Computed values

Calculations on n-type carriers in Zn2SnF6 (zinc tin fluoride) (P-31m, no. 162) with r2SCAN+SOC yield a Seebeck coefficient α for a doping density of 1e+18/cm³ at 900 K of -567 uV/K, a Seebeck coefficient α for a doping density of 1e+19/cm³ at 900 K of -370 uV/K, a Seebeck coefficient α for a doping density of 1e+20/cm³ at 900 K of -185 uV/K and a Seebeck coefficient α for a doping density of 1e+21/cm³ at 900 K of -86 uV/K. With r2SCAN+SOC, we obtain for n-type carriers in La3NS3 (Pnma, no. 62) a Seebeck coefficient α for a doping density of 1e+18/cm³ at 900 K of -579 uV/K, a Seebeck coefficient α for a doping density of 1e+19/cm³ at 900 K of -382 uV/K, a Seebeck coefficient α for a doping density of 1e+20/cm³ at 900 K of -192 uV/K and a Seebeck coefficient α for a doping density of 1e+21/cm³ at 900 K of -47 uV/K. With HSE06+SOC, we obtain for holes in MgCd2S3 (Cmc21) a Seebeck coefficient α for a doping density of 1e+18/cm³ at 900 K of 761 uV/K, a Seebeck coefficient α for a doping density of 1e+19/cm³ at 900 K of 563 uV/K, a Seebeck coefficient α for a doping density of 1e+20/cm³ at 900 K of 366 uV/K and a Seebeck coefficient α for a doping density of 1e+21/cm³ at 900 K of 179 uV/K. Calculations on p-type conduction in MgGa2SnO6 (magnesium gallium tin oxide) (R3, no. 146) with HSE06+SOC yield a Seebeck coefficient α for a doping density of 1e+18/cm³ at 900 K of 875 uV/K, a Seebeck coefficient α for a doping density of 1e+19/cm³ at 900 K of 677 uV/K, a Seebeck coefficient α for a doping density of 1e+20/cm³ at 900 K of 479 uV/K and a Seebeck coefficient α for a doping density of 1e+21/cm³ at 900 K of 283 uV/K. With HSE06+SOC, we obtain for n-type carriers in BaYCuTe2S (Cmcm, no. 63) a Seebeck coefficient α for a doping density of 1e+18/cm³ at 900 K of -528 uV/K, a Seebeck coefficient α for a doping density of 1e+19/cm³ at 900 K of -335 uV/K and a Seebeck coefficient α for a doping density of 1e+20/cm³ at 900 K of -155 uV/K. Calculations on n-type carriers in Pt5GaP (platinum gallium phosphide) (P4/mmm, no. 123) with r2SCAN+SOC (remark: The undoped crystal's own electrons and holes change the coefficient by 10 μV/K or more up to 10²¹ per cm³ at 300 K, up to 10²¹ at 600 K and up to 10²¹ at 900 K, and the second set's often at heavier doping and lower temperature too. Those values hang on the overlap, and on giving electrons and holes the same relaxation time. r2SCAN can close a real gap. HSE06 gives these bands no gap) yield a Seebeck coefficient α for a doping density of 1e+18/cm³ at 900 K of -3 uV/K, a Seebeck coefficient α for a doping density of 1e+19/cm³ at 900 K of -3 uV/K, a Seebeck coefficient α for a doping density of 1e+20/cm³ at 900 K of -4 uV/K and a Seebeck coefficient α for a doping density of 1e+21/cm³ at 900 K of -15 uV/K. With HSE06+SOC, we obtain for n-type carriers in MoP2O8 (P21212, no. 18) (remark: The electrons are so heavy that they may hop rather than move in bands, which the calculation assumes) a Seebeck coefficient α for a doping density of 1e+18/cm³ at 900 K of -815 uV/K, a Seebeck coefficient α for a doping density of 1e+19/cm³ at 900 K of -616 uV/K, a Seebeck coefficient α for a doping density of 1e+20/cm³ at 900 K of -418 uV/K and a Seebeck coefficient α for a doping density of 1e+21/cm³ at 900 K of -217 uV/K. Calculations on n-type carriers in Cu3VTe3S (R3m, no. 160) with r2SCAN+SOC (remark: The undoped crystal's own electrons and holes change the coefficient by 10 μV/K or more up to 10¹⁹ per cm³ at 600 K and up to 10²⁰ at 900 K, and the second set's often at heavier doping and lower temperature too. Those values, of which some even have their sign reversed, hang on the gap, and on giving electrons and holes the same relaxation time. r2SCAN usually makes a gap too narrow. HSE06 gives these bands a gap of 0.99 eV) yield a Seebeck coefficient α for a doping density of 1e+18/cm³ at 900 K of 241 uV/K, a Seebeck coefficient α for a doping density of 1e+19/cm³ at 900 K of 118 uV/K, a Seebeck coefficient α for a doping density of 1e+20/cm³ at 900 K of -392 uV/K and a Seebeck coefficient α for a doping density of 1e+21/cm³ at 900 K of -254 uV/K. Calculations on n-type carriers in Y2Cu2O2SeS (P4mm, no. 99) with r2SCAN+SOC yield a Seebeck coefficient α for a doping density of 1e+18/cm³ at 900 K of -530 uV/K, a Seebeck coefficient α for a doping density of 1e+19/cm³ at 900 K of -335 uV/K, a Seebeck coefficient α for a doping density of 1e+20/cm³ at 900 K of -165 uV/K and a Seebeck coefficient α for a doping density of 1e+21/cm³ at 900 K of -102 uV/K. With HSE06+SOC, we obtain for p-type conduction in Ca4YO(BO3)3 (Cm, no. 8) a Seebeck coefficient α for a doping density of 1e+18/cm³ at 900 K of 782 uV/K, a Seebeck coefficient α for a doping density of 1e+19/cm³ at 900 K of 583 uV/K, a Seebeck coefficient α for a doping density of 1e+20/cm³ at 900 K of 385 uV/K and a Seebeck coefficient α for a doping density of 1e+21/cm³ at 900 K of 187 uV/K. With HSE06+SOC, we obtain for electrons in Sb2O2(SO4) (P21212) a Seebeck coefficient α for a doping density of 1e+18/cm³ at 900 K of -764 uV/K, a Seebeck coefficient α for a doping density of 1e+19/cm³ at 900 K of -565 uV/K, a Seebeck coefficient α for a doping density of 1e+20/cm³ at 900 K of -369 uV/K and a Seebeck coefficient α for a doping density of 1e+21/cm³ at 900 K of -183 uV/K. With r2SCAN+SOC, we obtain for n-type carriers in Sc-Cu-In compound ScCu4In (F-43m, no. 216) (remark: The undoped crystal's own electrons and holes change the coefficient by 10 μV/K or more up to 10²⁰ per cm³ at 300 K, up to 10²⁰ at 600 K and up to 10²⁰ at 900 K, and the second set's often at heavier doping and lower temperature too. Those values, of which some even have their sign reversed, hang on the overlap, and on giving electrons and holes the same relaxation time. r2SCAN can close a real gap. HSE06 gives these bands no gap) a Seebeck coefficient α for a doping density of 1e+18/cm³ at 900 K of 20 uV/K, a Seebeck coefficient α for a doping density of 1e+19/cm³ at 900 K of 18 uV/K, a Seebeck coefficient α for a doping density of 1e+20/cm³ at 900 K of 5 uV/K and a Seebeck coefficient α for a doping density of 1e+21/cm³ at 900 K of -64 uV/K. With HSE06+SOC, we obtain for n-type carriers in Zn2VO3(PO4) (Cm, no. 8) (remark: The electrons are so heavy that they may hop rather than move in bands, which the calculation assumes) a Seebeck coefficient α for a doping density of 1e+18/cm³ at 900 K of -823 uV/K, a Seebeck coefficient α for a doping density of 1e+19/cm³ at 900 K of -624 uV/K, a Seebeck coefficient α for a doping density of 1e+20/cm³ at 900 K of -426 uV/K and a Seebeck coefficient α for a doping density of 1e+21/cm³ at 900 K of -229 uV/K. Calculations on n-type carriers in KBePO4 (Pna21, no. 33) with r2SCAN+SOC yield a Seebeck coefficient α for a doping density of 1e+18/cm³ at 900 K of -561 uV/K, a Seebeck coefficient α for a doping density of 1e+19/cm³ at 900 K of -364 uV/K and a Seebeck coefficient α for a doping density of 1e+20/cm³ at 900 K of -178 uV/K. Calculations on n-type carriers in Sr2LaNbO6 (strontium lanthanum niobium oxide) (P21/c, no. 14) with HSE06+SOC yield a Seebeck coefficient α for a doping density of 1e+18/cm³ at 900 K of -731 uV/K, a Seebeck coefficient α for a doping density of 1e+19/cm³ at 900 K of -533 uV/K, a Seebeck coefficient α for a doping density of 1e+20/cm³ at 900 K of -341 uV/K and a Seebeck coefficient α for a doping density of 1e+21/cm³ at 900 K of -172 uV/K. Calculations on p-type conduction in C4H7ClN2Na2O4S (Imma, no. 74) with HSE06+SOC yield a Seebeck coefficient α for a doping density of 1e+18/cm³ at 900 K of 729 uV/K, a Seebeck coefficient α for a doping density of 1e+19/cm³ at 900 K of 531 uV/K, a Seebeck coefficient α for a doping density of 1e+20/cm³ at 900 K of 332 uV/K and a Seebeck coefficient α for a doping density of 1e+21/cm³ at 900 K of 129 uV/K. With r2SCAN+SOC, we obtain for p-type conduction in RbBe2P3O10 (C2/c, no. 15) (remark: The holes are so heavy that they may hop rather than move in bands, which the calculation assumes) a Seebeck coefficient α for a doping density of 1e+18/cm³ at 900 K of 808 uV/K, a Seebeck coefficient α for a doping density of 1e+19/cm³ at 900 K of 610 uV/K, a Seebeck coefficient α for a doping density of 1e+20/cm³ at 900 K of 411 uV/K and a Seebeck coefficient α for a doping density of 1e+21/cm³ at 900 K of 206 uV/K. With r2SCAN+SOC, we obtain for n-type carriers in Rb2PbCl6 (rubidium lead chloride) (Fm-3m, no. 225) a Seebeck coefficient α for a doping density of 1e+18/cm³ at 900 K of -528 uV/K, a Seebeck coefficient α for a doping density of 1e+19/cm³ at 900 K of -332 uV/K and a Seebeck coefficient α for a doping density of 1e+20/cm³ at 900 K of -153 uV/K. With r2SCAN+SOC, we obtain for n-type carriers in Cu2Ga2TeS3 (C2, no. 5) a Seebeck coefficient α for a doping density of 1e+18/cm³ at 900 K of -411 uV/K, a Seebeck coefficient α for a doping density of 1e+19/cm³ at 900 K of -227 uV/K and a Seebeck coefficient α for a doping density of 1e+20/cm³ at 900 K of -101 uV/K. With r2SCAN+SOC, we obtain for p-type conduction in La3Si6N11 (P4bm, no. 100) a Seebeck coefficient α for a doping density of 1e+18/cm³ at 900 K of 686 uV/K, a Seebeck coefficient α for a doping density of 1e+19/cm³ at 900 K of 488 uV/K, a Seebeck coefficient α for a doping density of 1e+20/cm³ at 900 K of 291 uV/K and a Seebeck coefficient α for a doping density of 1e+21/cm³ at 900 K of 107 uV/K. With r2SCAN+SOC, we obtain for p-type conduction in WMo2Se6 (tungsten molybdenum selenide) (P3m1, no. 156) (remark: The undoped crystal's own electrons and holes change the coefficient by 10 μV/K or more up to 10¹⁸ per cm³ at 900 K, and the second set's often at heavier doping and lower temperature too. Those values hang on the gap, and on giving electrons and holes the same relaxation time. r2SCAN usually makes a gap too narrow. HSE06 gives these bands a gap of 1.31 eV) a Seebeck coefficient α for a doping density of 1e+18/cm³ at 900 K of 477 uV/K, a Seebeck coefficient α for a doping density of 1e+19/cm³ at 900 K of 437 uV/K, a Seebeck coefficient α for a doping density of 1e+20/cm³ at 900 K of 248 uV/K and a Seebeck coefficient α for a doping density of 1e+21/cm³ at 900 K of 107 uV/K. Calculations on n-type carriers in TbRhSi3 (terbium rhodium silicide) (I4mm, no. 107) with HSE yield a Seebeck coefficient α for a doping density of 1e+18/cm³ at 900 K of 4 uV/K, a Seebeck coefficient α for a doping density of 1e+19/cm³ at 900 K of 4 uV/K, a Seebeck coefficient α for a doping density of 1e+20/cm³ at 900 K of 4 uV/K and a Seebeck coefficient α for a doping density of 1e+21/cm³ at 900 K of 5 uV/K. Calculations on n-type carriers in K2PbP4O12 (I-4, no. 82) with r2SCAN+SOC yield a Seebeck coefficient α for a doping density of 1e+18/cm³ at 900 K of -720 uV/K, a Seebeck coefficient α for a doping density of 1e+19/cm³ at 900 K of -522 uV/K, a Seebeck coefficient α for a doping density of 1e+20/cm³ at 900 K of -324 uV/K and a Seebeck coefficient α for a doping density of 1e+21/cm³ at 900 K of -128 uV/K. Calculations on n-type carriers in orthorhombic ZnSiN2 with HSE06+SOC yield a Seebeck coefficient α for a doping density of 1e+18/cm³ at 900 K of -502 uV/K, a Seebeck coefficient α for a doping density of 1e+19/cm³ at 900 K of -307 uV/K and a Seebeck coefficient α for a doping density of 1e+20/cm³ at 900 K of -132 uV/K.